Compound & Space group & Method & Modulus of rigidity [GPa] & E-modulus [GPa] & Poisson's ratio ν & Calculated density [g/cm3] & Incompressibility K [GPa] & Universal anisotropy index (5G_V/G$_R$ + K$_V$/K$_R$ − 6) \\
\hline
tetragonal ZrRhIn$_2$ & I4/mmm & DFT-r2SCAN & 49.8 & 130 & 0.31 & 8.96 & 112 & 0.25 \\
orthorhombic TiCoAs & Pnma & DFT-r2SCAN & 103 & 263 & 0.27 & 7.57 & 194 & 0.09 \\